First-principles data

HSE06 predicts that tetragonal Sc<sub>4</sub>Ge<sub>2</sub>O (space group I4/mmm) has a computed band-gap energy of 0.00 eV.
HSE06 gives the (10-11) surface of TiIr3 (space group P63/mmc) (9.6 Å film) a computed band-gap energy of 0.00 eV.
HSE06 predicts that the (010) surface of GaAlPSb (space group Cm) (10.2 Å film) has a computed band-gap energy of 1.41 eV.
r2SCAN predicts that the (010) surface of Ni3Sn2Sb2 (space group Cm) (8.1 Å film) has a computed band-gap energy of 0.00 eV.